Calculated properties

Within r²SCAN, antiperovskite Co3SnC (Pm-3m) is found to have an enthalpy of formation of 0.15 eV per atom.

pyrite-type magnesium dioxide was studied in r²SCAN, where its enthalpy of formation equals -1.87 eV per atom. Measurements on MgO2 (Pa-3) find a formation enthalpy of -148.9 kcal/mol (298 K).